r²SCAN run on NbIr3 in Pm-3m, Pd substituting for Ir, 1 in 24 finished: substitution energy = 0.65 eV
r2SCAN+D3(BJ)-ATM run on MoAl5 in C2/c, Au on the Al site (next to 10 Al and 2 Mo), substitution level 1/30 finished: substitution energy = -0.29 eV
WC run on Ru4Al3B2 in P4/mmm, Ge on the Al site (next to 2 Al, 4 B and 8 Ru), substitution level 1/12 (remark: doubtful: it includes the strain energy of another functional's geometry) finished: substitution energy = 2.33 eV
r2SCAN+D3(BJ) run on stibnite Sb2S3 in Pnma, Zn substituting for Sb (5-fold site), 1 in 16 finished: substitution energy = 0.40 eV
GGA-PBEsol run on WP2 in C2/m, vanadium on the W site, substitution level 1/12 finished: substitution energy = -0.84 eV
r2SCAN+SOC run on CaAlSi in I41md, Sb on the Si site, substitution level 1/10 (remark: doubtful: it includes the strain energy of another functional's geometry) finished: substitution energy = -0.18 eV
r²SCAN run on TiTa2Nb5C4 in P3m1, Mn substituting for Ti, 1 in 4 finished: substitution energy = 1.25 eV
GGA-PBEsol run on Ba2Al in I4/mmm, Pb substituting for Al, 1 in 9 finished: substitution energy = -0.95 eV
GGA-PBEsol run on CdZn2SeTe2 in Cm, As on the Te site (next to 2 Cd and 2 Zn), substitution level 1/12 (remark: doubtful) finished: substitution energy = 1.13 eV
SevenNet-l3i5 (machine-learned potential) run on anatase TiO2 in I41/amd, Gd substituting for Ti, 1 in 10 finished: substitution energy = 1.50 eV
vdW-DF-cx run on famatinite-type Cu3SbSe4, Mn on the Sb site, substitution level 1/4 (remark: doubtful: it includes the strain energy of another functional's geometry) finished: substitution energy = -0.22 eV
HSE run on anti-CdI2-type Ta2C, Bi on the Ta site, substitution level 1/18 finished: substitution energy = 5.87 eV
LDA run on cinnabar (HgS) in P3221, Pb substituting for Hg, 1 in 12 (remark: doubtful: it includes the strain energy of another functional's geometry) finished: substitution energy = -0.44 eV
HSE run on Ca6NiSb2 in P-62m, Sn on the Sb site, substitution level 1/12 finished: substitution energy = 1.23 eV
r2SCAN+SOC run on ordered InP0.5As0.375Sb0.125 in P3m1, Ge on the As site (site 3 of 3), substitution level 1/9 (remark: doubtful: it includes the strain energy of another functional's geometry) finished: substitution energy = 1.33 eV
WC run on Cs2NbClI5 in I4mm, Te on the Cl site, substitution level 1/4 (remark: doubtful: it includes the strain energy of another functional's geometry) finished: substitution energy = 1.67 eV
AM05 run on alpha-GeTe in R3m, In on the Ge site, substitution level 1/27 (remark: doubtful: it includes the strain energy of another functional's geometry) finished: substitution energy = -0.23 eV
GGA-PBEsol run on TaW2Mo in P4/mmm, Hf on the Ta site, substitution level 1/8 finished: substitution energy = 0.42 eV
r2SCAN+SOC run on LaYBi2 in R-3m, Si on the Bi site, substitution level 1/14 (remark: doubtful: it includes the strain energy of another functional's geometry) finished: substitution energy = 1.22 eV
PET-OMat-S (machine-learned potential) run on CrB-type NbB in Cmcm, Zn on the Nb site, substitution level 1/14 finished: substitution energy = 3.00 eV
r²SCAN run on TaRe3S4Te4 in R3m, In on the Ta site, substitution level 1/4 finished: substitution energy = 2.21 eV
r²SCAN run on TiTa2WN4 in P3m1, Pb on the Ta site (site 1 of 2), substitution level 1/8 finished: substitution energy = 7.03 eV
PET-OMat-S (machine-learned potential) run on Cu2ZnGeTe4 in I-4, Sc substituting for Zn, 1 in 4 finished: substitution energy = -0.96 eV
r²SCAN run on ZrAu2 in I4/mmm, Pd on the Au site, substitution level 1/18 finished: substitution energy = -0.66 eV